Crystal  Space group  Functional  Remark  Bulk modulus B_0 [GPa]
Cd₃Ir₂  P3̄m1  DFT (PBEsol)  -  133
Al₃AsP₂  Pmn2₁  PET-OMAD-S (machine-learned potential)  -  78
GaLaYZn  F4̄3m  HSE12  -  59
BaCaSSe  P1  DFT (PBEsol)  -  48
Hg₄S₂SeTe  Cm  Stillinger-Weber (force field)  -  56
AuC₂GeHf₄  P6̄m2  PET-OMAD-S (machine-learned potential)  -  155
GaIn₃N₃Sb  R3m  MACE-MPA-0 (machine-learned potential)  -  76
SrPdBr6  R-3m  PET-MAD-S 1.6+D3(BJ) (machine-learned potential)  doubtful: it relaxed to a cell whose proportions differ from the given one's by over 8%  17
Al₅Ru₃  P6̄m2  hybrid DFT (HSE06)  -  149
Si₇Sn₅  Cm  PET-OMAD-S (machine-learned potential)  -  50
HfIrGa5  P4/mmm  DFT (PBEsol)  -  125
In₆SSe₂Te₃  P1  SevenNet-l3i5+D3(BJ) (machine-learned potential)  -  23